cubic Ti4C3N (Pm-3m, #221), (100)-oriented surface
functional: RPBE
remark: on the Ti2CN side of (100), O next to Ti, H to C and Ti
dissociative adsorption barrier of gas-phase H2O (RPBE): 0.21 eV
DFT-RPBE H2O dissociation barrier relative to the adsorbed molecule: 0.46 eV
RPBE transition-state energy for H2O dissociation: 0.21 eV

G-phase Hf6Ni16Ge7, (110)-oriented surface
functional: RPBE
remark: on the Hf2Ni8Ge3 side of (110), with the saddle 0.53 eV below the gas
dissociative adsorption barrier of gas-phase H2O (RPBE): 0.00 eV

tetragonal Pt6AlSn (P4/mmm, #123), (112)-oriented surface
functional: RPBE
remark: on (112), nearest to Al and Pt
dissociative adsorption barrier of gas-phase H2O (RPBE): 0.28 eV
DFT-RPBE H2O dissociation barrier relative to the adsorbed molecule: 0.53 eV
RPBE transition-state energy for H2O dissociation: 0.28 eV
E_ads(dissociated H2O, adjacent fragments, RPBE): -0.24 eV

mu-W6Fe7, (0001)-oriented surface
functional: RPBE
remark: on the W side of (0001)
dissociative adsorption barrier of gas-phase H2O (RPBE): 0.00 eV